Formula  Space group  Theory  Formation energy from the elements [eV/atom]
Fe7Mo3O18  Cmmm  r²SCAN+U  -1.71